First-principles data

Calculations on an ordered alloy with Ga substituting for 1 of 16 W atoms in W (Im-3m) (W15Ga (Pm-3m), neutral cell, [100] uniaxial tension with lateral and shear stresses relaxed) with PBEsol (remark: not checked against measurements; earlier instabilities weren't tested) yield an ideal tensile strength (first peak of the true stress) of 24.0 GPa, an engineering tensile strain at the peak stress of 12.5 % and a change in the ideal tensile strength from the pure host's of -19.7 %. With r2SCAN+rVV10//rev-vdW-DF2, we obtain for the loss of one H atom from adsorbed CH3CH2OH to the Ru(0001) surface, leaving CH2CH2OH* and H*, at a chlorine precoverage of 5.9 atoms per nm² (A = 1.02 nm²) (remark: not checked against measurements) a reaction energy (each species adsorbed separately) of 0.18 eV. With r2SCAN+rVV10, we obtain for the band of the symmetric Si-H stretch of SiH2 bonded to two Si (one mode per cell) at the reacting site after the step Si2H6(g) → Si2H5* + H* (at two neighbouring top atoms (bare Si and bare Si)) on otherwise H-passivated (111) surface of Si (simulation cell of 1.2 nm²) (remark: the product may have lower forms) a harmonic wavenumber of 2173 cm-1, an anharmonic wavenumber (Morse estimate) of 2096 cm-1 and a harmonic wavenumber with D in place of H of 1555 cm-1. With r2SCAN+rVV10//rev-vdW-DF2, we obtain for the reaction MoCp2* → Mo(cyclo[CCHCHCHCH])(Cp)* + H* on Si-terminated Mo5Si3(110) (remark: this method puts whole depositions too far uphill) a reaction energy (each species adsorbed separately) of -0.81 eV. With r2SCAN+rVV10, we obtain for the band of the skeletal bend at Ni bonded to three C and three Rh (mixed with the skeletal bend at C bonded to Ni and O; Rh-C stretch of C bonded to Ni, O and Rh; one mode per cell) at the reacting site after the step Ni(CO)4 → Ni(CO)3* + CO* on pristine Rh(111) slab (simulation cell of 1.0 nm²) (remark: not checked against measurements; the product may have lower forms) an infrared intensity (per cell, field normal to the surface) of 0.0 km/mol. Calculations on a Ga atom (bonded to 5 O; 3.56 Å from the defect) at an O vacancy holding two H (charge 0; as two H on metals; the missing O was bonded to 3 Ga; nearest metals Ga at 1.9 Å, Ga at 1.9 Å, Ga at 2.1 Å, Ga at 3.1 Å and Ga at 3.6 Å) in amorphous In-Ga mixed oxide with a molar In-to-Ga ratio of 1:5 with r²SCAN (remark: such values missed their lab check; a learned potential made the glass) yield a quadrupole coupling C_Q of ⁷¹Ga of 22.9 MHz and a field-gradient asymmetry η of 0.20. Calculations on a Fe dopant on a Si site (FeSi) in hafnon (HfSiO4) with HSE06 (remark: this method missed its lab check on levels) yield a zero phonon line (hole capture at charge -2) of 5.21 eV, a relaxation energy (hole capture at charge -2) of 1.01 eV, a mean phonon energy (hole capture at charge -2) of 89 meV, a lower bound on the Huang Rhys factor (hole capture at charge -2) of 11.3, a classical barrier to nonradiative capture (hole capture at charge -2) of 4.38 eV and an emission peak if radiative (hole capture at charge -2) of 4.20 eV. With r2SCAN-D4/SMD//B3LYP-D4 with no outer waters, we obtain for the aqueous conversion of [Ni(C2H3O2)3(H2O)3]⁻ (octahedral, triplet, ligand bound by 3 carboxyl O) to [Ni(C2H3O2)3(H2O)2]⁻ (octahedral, triplet, ligand bound by 4 carboxyl O) (balanced by liquid water; ligand, in any protonation state: acetate) (remark: not checked against measurements) a standard Gibbs energy change at 25 °C of 1.0 kJ/mol. Calculations on the O atom (of those within 4 Å) whose 1s level changes most at an O vacancy holding one H (charge -1; with two electrons trapped on metals) in In-Ga-Zn oxide (amorphous, 1:3:6 metal atomic ratio) with LAK on r2SCAN geometries (remark: such values missed their lab check; a learned potential made the glass; some sites may ionize in a larger cell; some sites aren't minima in HSE06; some sites include a lasting rearrangement of the glass; most sites are probably less stable than at charge +1) yield a size of the quadrupole coupling C_Q of ¹⁷O (mean over the 3 sites where it's bonded to 1 Ga and 3 Zn) of 1.68 MHz, a size of the quadrupole coupling C_Q of ¹⁷O (mean over the 3 sites where it's bonded to 1 In, 1 Ga and 2 Zn) of 2.49 MHz and a size of the quadrupole coupling C_Q of ¹⁷O (mean over the 5 sites where it's bonded to 4 Zn) of 2.57 MHz. Calculations on B on Ga's site next to Li on Ga's site in wurtzite GaN (P63mc) (charge -2, atom: Li with 4 N at 2.01 to 2.14 Å, part of the defect) with HSE06 ΔSCF on r2SCAN geometries (remark: such values missed their lab check, which had only other elements) yield a core-level Li 1s binding-energy shift (relative to Li on Ga's site at charge -2) of 0.27 eV. Calculations on a surface Al atom (bonded to 5 O; 2.5 Å below the adsorbate-free surface's top heavy atom) beside reacted ZnEt2 (split into C2H5Zn (on O) and C2H5 (on Al)) on clean amorphous Al2O3 (0.90 nm⁻² coverage) with r2SCAN ΔSCF on r2SCAN+rVV10 geometries (remark: its lab check passed, but had no case like this; one small patch, and a learned potential made the glass; other products may be lower) yield a core-level Al 2p3/2 binding-energy shift (relative to the substrate's own line) of 0.50 eV, an initial-state part of the Al 2p3/2 shift (relative to the substrate's own line) of 0.40 eV and a final-state (screening) part of the Al 2p3/2 shift (relative to the substrate's own line) of 0.10 eV. With RPBE//r2SCAN+rVV10, we obtain for the reaction Al* + 3 F* + 3 iPrOH(g) → Al vacancy + Al(OiPr)3(g) + 3 HF(g) at a top Al atom (originally bonded to 6 F) on α-AlF3(01-12) at its sixfold site (1.92 nm² cell) (remark: r2SCAN+rVV10 missed its lab check on which materials etch) an overall reaction energy per atom removed of 5.07 eV.